Computed values

Formula, Symmetry, Case, Method, Remark, Result
ordered Ga0.5Al0.5As (100) surface, #31, 6.1 Å thick layer, r2SCAN, -, E_vac − E_VBM 5.47 eV
Al1 Mo1 Ti2 (110) surface, #225, 8.9 Å thick layer, PBEsol, -, density of electronic states g(E) within roughly 0.2 eV on either side of the Fermi level 1.022 states/eV per atom
Hf1 Ti2, #164, -, PBE, "doubtful: the average over energy may be far from the value at the Fermi level itself, and can even change the other way", density of electronic states g(E) within roughly 0.4 eV on either side of the Fermi level 1.128 states/eV per atom
ordered Sn0.5Ge0.5Se2, #82, "In_Sn defect, 1 of 5 replaced", PBEsol, doubtful: it includes the strain energy of another functional's geometry, substitution energy 0.22 eV
Co1 Fe1 (10-10) surface, #166, 3.6 Å thick layer, PBE, -, density of electronic states g(E) within roughly 0.2 eV on either side of the Fermi level 1.144 states/eV per atom; spin polarization near the Fermi level -69.54 %; maximum site-projected spin moment 2.916 μ_B
Al2 Ce1 Ga2 (100) surface, #139, 4.2 Å thick layer, PBE, -, maximum site-projected spin moment 0.819 μ_B
Hf3 S4 Se2, #8, -, vdW-DF-cx, -, m_h* (harmonic average over directions) 0.302 m0
Au4 V1 (110) surface, #87, 9.2 Å thick layer, rSCAN, -, density of electronic states g(E) within roughly 0.2 eV on either side of the Fermi level 0.446 states/eV per atom; spin polarization near the Fermi level 46.06 %; maximum site-projected spin moment 2.299 μ_B